Computed values

D023-ZrGa3 in I4/mmm | r²SCAN | magnetic moment per atom: 0.00 Bohr magnetons per atom
Al4Co5Si in P4/mmm | r²SCAN (remark: the magnetic order is undecided) | magnetic moment per atom: 0.17 Bohr magnetons per atom
ScBiSe2 in R-3m | r²SCAN+rVV10 | magnetic moment per atom: 0.00 Bohr magnetons per atom
AlTi4BN2 in P63/mmc | r²SCAN | magnetic moment per atom: 0.00 Bohr magnetons per atom
AgBSeS in Cc | r²SCAN | magnetic moment per atom: 0.00 Bohr magnetons per atom
B2 AlRu | r²SCAN | magnetic moment per atom: 0.00 Bohr magnetons per atom
ZnCo2Zr2 in Immm | r²SCAN | magnetic moment per atom: 0.00 Bohr magnetons per atom
Pd5SnTe2 in Pbam | r²SCAN | magnetic moment per atom: 0.00 Bohr magnetons per atom
CrCaO4 in I41/amd | r²SCAN+U | magnetic moment per atom: 0.00 Bohr magnetons per atom
GaSr2SbO6 in I4/m | r²SCAN | magnetic moment per atom: 0.00 Bohr magnetons per atom
Sc4AsTe3 in P-3m1 | r²SCAN+rVV10 | magnetic moment per atom: 0.00 Bohr magnetons per atom
ordered Cd0.8Zn0.2Se in R3m | r²SCAN | magnetic moment per atom: 0.00 Bohr magnetons per atom
CdI2-type HfS2 | HSE06+D3 | magnetic moment per atom: 0.00 Bohr magnetons per atom
ordered CdTe0.875S0.125 in P-42m | r²SCAN+rVV10 | magnetic moment per atom: 0.00 Bohr magnetons per atom
Ir2SnSi in Pmmn | r²SCAN | magnetic moment per atom: 0.00 Bohr magnetons per atom
MgSr2As2 in Ibam | r²SCAN+rVV10 | magnetic moment per atom: 0.00 Bohr magnetons per atom